Calculated properties

According to rev-vdW-DF2, the band of the bend of CH bonded to two C and Ru (the 3rd highest in wavenumber of 3 such; 5 modes per cell) at the reacting site before the step O-Ru(EtCp)* + N2H4 → O-Ru(NHNH2)* + EtCpH (earlier: Ru(EtCp)(dmpd) binds at O-H and loses dmpd as Hdmpd; dmpd = 2,4-dimethylpentadienyl) on α-cristobalite SiO2(101) surface with 4.9 single silanol groups per nm² (1.6 nm² cell) (remark: such values missed their lab check in r2SCAN+rVV10) has a harmonic wavenumber (intensity-weighted mean) of 827 cm-1.